With r2SCAN, we obtain for the (20-21) surface of Ni1 Pd2 Te2 [P321] (no spin) a surface energy γ of 0.66 J m⁻². Calculations on the (10-1) surface of Nd3CuO6 [C2/m] with r2SCAN yield a surface energy γ of 0.90 J m⁻². Calculations on the (11-1) surface of Nb4Fe5Ni2Si [C2/m] with r2SCAN yield a surface energy γ of 2.64 J m⁻². With r2SCAN, we obtain for the (211) surface of Be4 S1 Se3 [P-43m] a surface energy γ of 0.91 J m⁻². With r2SCAN, we obtain for the (001) surface of Al8 C8 Sr1 Y2 [P2/m] (remark: may be polar) a surface energy γ of 1.02 J m⁻². With r2SCAN+rVV10, we obtain for the (311) surface of Ba2 O6 Pb1 Ti1 [Fm-3m] a surface energy γ of 1.22 J m⁻². Calculations on the (001) surface of Li1 Na1 Nb2 Te4 [C2/m] with r2SCAN+rVV10 yield a surface energy γ of 0.51 J m⁻². With r2SCAN, we obtain for the (20-3) surface of HfNb8WC8H2 [Cm] a surface energy γ of 2.07 J m⁻².